First-principles data

Formula & Symmetry & System & Method & Remark & Result \\
\hline
4H-SiC & P63mc & Mg on Si's site next to Mg on Si's site, 4H polytype, charge -1, spin 3/2, on the hexagonal site of Si and the quasi-cubic site of Si, about C1 symmetry, nucleus: C with 3 Si at 1.85 to 1.86 Å and 1 Mg at 2.15 Å, 3.49 Å from the atom with the most spin & hybrid DFT (HSE06) & - & carbon-13 contact hyperfine coupling 14.6 MHz; ¹³C anisotropic hyperfine parameter b (A∥ = a + 2b) 15.8 MHz; net spin within the atom's Voronoi cell 0.496 electrons; PAW-sphere s spin population of the atom 0.015 electrons; atomic p spin population ρ$_{p}$ (PAW sphere) 0.267 electrons \\
missing O atom with N added, near the boundary of amorphous Al$_{2}$O$_{3}$ on amorphous InGaZnO$_{4}$ & - & within non-crystalline InGaZnO$_{4}$, 2.5 Å from interface no. 2 & TASK & one site in one model; a metastable level in HSE06; the defect moves or rebonds away from this site; a nearby site is lower; a lower state of another sort isn't counted; includes a wider rearrangement of the stack; an unsure charge correction; the same calculation in HSE06 missed its lab check & (+4/+3) charge transition level above the VBM of amorphous InGaZnO$_{4}$ 1.13 eV \\
initially bare MgO(100), after replacing 0.7 O per nm² by S & - & 1.41 nm² cell & r2SCAN+rVV10 & - & shift of the vacuum level from the unmodified surface, relative to the potential deep in the slab 0.47 eV \\
gas-phase oxidative addition TaHCp2 + N2H4 → TaH(NH2)2Cp2 & - & - & ωB97X-D3(BJ) & - & relative entropy of the step-2-of-2 transition state with respect to the separated reactants at 298 K and 1 bar, triplet pathway -158.8 J/(mol K); zero-point contribution to the transition-state enthalpy relative to the separated reactants, triplet path, step 2 of 2 -10.4 kJ/mol \\
zircon (ZrSiO$_{4}$) & - & La-vacancy pair ($\mathrm{La_{Zr}}$–$\mathrm{Va_{O}}$), most favourable atomic arrangement for each defect charge & DD-r2SCAN & the supercell may bias an open shell's anisotropy; not checked against measurements & lowest eigenvalue of the elastic dipole tensor in charge state -2, with the Fermi level at the VBM (positive for lattice expansion) 15.6 eV; middle eigenvalue of the elastic dipole tensor, charge state -2, E$_{F}$ at the valence band maximum (positive for lattice expansion) 23.8 eV; highest elastic dipole principal value for the defect with charge -2, Fermi level at the top of the valence band (expansion positive) 31.1 eV \\
m-phase HfO$_{2}$(001) on an amorphous SiO$_{2}$ layer & - & O atom (bonded to 4 Hf at 2.18 to 2.23 Å; 3.1 Å from the defect's centre; 2.6 Å into the monoclinic HfO2 from the interface) at an O vacancy (charge 0; 0.8 Å into the monoclinic HfO2 from the interface) in a stack & r2SCAN ΔSCF on HSE06 geometries & atoms' shifts narrowly missed their lab check; one small model of the interface & O 1s core-electron binding energy (CEBE) minus its mean inside the monoclinic HfO$_{2}$ without the defect 0.01 eV \\
zinc-blende GaAs & F-43m & K migration by the interstitial mechanism, path: the lowest for long-range travel, charge +1 & DFT (r2SCAN) & this method missed its lab check & ΔV$_{m}$ (> 0 if the migration barrier rises under compression) 3.1 Å3; rate of change of the diffusion barrier with equibiaxial tensile strain in the (001) plane, lowest value over orientations -53 meV/%; highest slope of migration energy vs. tensile biaxial strain in the (001) plane among hop orientations 6 meV/%; smallest signed change in migration barrier per unit tensile strain over all orientations, uniaxial stress along [110] -101 meV/%; maximum strain derivative of the migration barrier over orientations, uniaxial stress along [110] (tensile strain positive) 53 meV/% \\
hydroxylated α-Al$_{2}$O$_{3}$(0001) surface with 15.3 bridging OH groups per nm² & - & band of the rock of CH3 bonded to Si (mixed with the antisymmetric Si-C stretch of CH3 bonded to Si; the 3rd highest in wavenumber of 3 such; one mode per cell) at the reacting site before the step O-SiMe3* + ZnEt2 → O-ZnEt* + SiMe3Et (earlier: SiMe3(NMe2) binds at O-H and loses NMe2 as HNMe2), in-plane cell area of 1.4 nm² & DFT-PBEsol & such values missed their lab check in r2SCAN+rVV10 & ν̃_harm 642 cm^-1 \\